β-Ga2O3, Ir(Ga) defect, charge +2, spin 1, on the Ga site with 6 O at a mean 2.00 Å, about Cs symmetry by HSE → total spin-up minus spin-down population of the Ga atoms 0.02 electrons, total spin-up minus spin-down population of the Ir atoms 1.20 electrons, total spin-up minus spin-down population of the O atoms 0.78 electrons
wurtzite GaN, P(N)-Mg(Ga) complex, charge 0, spin 1/2, about C3v symmetry by PBEsol on HSE06 geometries → total spin-up minus spin-down population of the Ga atoms 0.06 electrons, total spin-up minus spin-down population of the Mg atoms 0.04 electrons, total spin-up minus spin-down population of the N atoms 0.47 electrons, total spin-up minus spin-down population of the P atoms 0.43 electrons